Simulation summary

Formula & Symmetry & System & Functional & Remark & Result \\
\hline
La$_2$Pd$_3$AgGe$_4$ & #115 & - & GGA-PBEsol & - & density of states within about 0.4 eV of the Fermi level 0.487 states/eV per atom \\
Ca$_6$YSe$_8$ & #139 & Cd-on-Ca substitution (Cd$_{\mathrm{Ca}}$), 1 out of 12 & r2SCAN+SOC & - & density of states within about 0.4 eV of the Fermi level 0.397 states/eV per atom \\
Ca2ZnSn & P4/mmm & neutral Sn vacancy, 32-atom cell & GGA-PBEsol & - & density of states within about 0.4 eV of the Fermi level 0.488 states/eV per atom \\
LaTiSi & #129 & - & GGA-PBEsol & - & density of states within about 0.4 eV of the Fermi level 1.180 states/eV per atom \\
Sr$_3$HfNb$_2$O$_9$ & #123 & neutral Sr vacancy (V$_{\mathrm{Sr}}$) (site 1 of 2), supercell size: 30 atoms & r²SCAN & - & density of states within about 0.4 eV of the Fermi level 0.181 states/eV per atom \\
Ti$_3$Mo$_{13}$ & #38 & neutral antisite Mo on the Ti sublattice (Mo$_{\mathrm{Ti}}$) (next to 11 Mo and 3 Ti), supercell size: 32 atoms & HSE & - & density of states within about 0.4 eV of the Fermi level 0.487 states/eV per atom \\
TaVCr2W2Mo2 & P-4m2 & - & vdW-DF-cx & - & density of states within about 0.4 eV of the Fermi level 0.548 states/eV per atom \\
Sc$_6$Ga$_2$N & #225 & Zn-on-Ga substitution (Zn$_{\mathrm{Ga}}$), 1 out of 8 & r²SCAN & - & density of states within about 0.4 eV of the Fermi level 0.836 states/eV per atom \\
Mg$_{14}$ZnGa & #187 & neutral Mg vacancy (V$_{\mathrm{Mg}}$) (next to 1 Ga, 10 Mg and 1 Zn), supercell size: 48 atoms & OFR2 & doubtful & density of states within about 0.4 eV of the Fermi level 0.358 states/eV per atom \\
WTiMo2S8 & P3m1 & neutral S vacancy (site 7 of 8), 36-atom cell & HSEsol+SOC & - & density of states within about 0.4 eV of the Fermi level 0.105 states/eV per atom \\
MoCrC$_2$ & #164 & Ni-on-Cr substitution (Ni$_{\mathrm{Cr}}$) (site 1 of 2), 1 out of 8 & MS-PBEl & - & density of states within about 0.4 eV of the Fermi level 0.479 states/eV per atom \\
Sr3Ag11 & C2/m & K substituting for Sr (16-fold site), 1 in 6 & r²SCAN & - & density of states within about 0.4 eV of the Fermi level 0.313 states/eV per atom \\
Ti$_2$Hf$_3$C$_3$N$_2$ & #160 & neutral interstitial H (H$_{\mathrm{i}}$), supercell size: 40 atoms & r²SCAN & - & density of states within about 0.4 eV of the Fermi level 0.248 states/eV per atom \\
CoCu & P3m1 & Fe substituting for Co (site 5 of 7), 14.3% Fe & DFT-LDA & - & density of states within about 0.4 eV of the Fermi level 0.920 states/eV per atom; spin polarisation near the Fermi level -42.38 %; net spin moment of the cell 10.91 μB; largest spin moment on one atom 2.013 μB \\
ScZnVO$_4$ & #74 & F-on-O substitution (F$_{\mathrm{O}}$) (next to 2 Sc, 1 V and 1 Zn), 1 out of 16 & GGA-PBEsol & doubtful: the cell isn't fully relaxed & density of states within about 0.4 eV of the Fermi level 0.288 states/eV per atom; spin polarisation near the Fermi level 87.43 %; net spin moment of the cell 8.963 μB; largest spin moment on one atom 1.690 μB \\
LaTi$_2$Ir$_2$ & #139 & neutral La vacancy (V$_{\mathrm{La}}$), supercell size: 25 atoms & BEEF-vdW & - & density of states within about 0.4 eV of the Fermi level 0.906 states/eV per atom \\